Calculated properties

With r2SCAN, we obtain for amorphous Si90B10 oxynitride with 81% N (remark: a learned potential made the glass) a static relative permittivity εr of 7.823.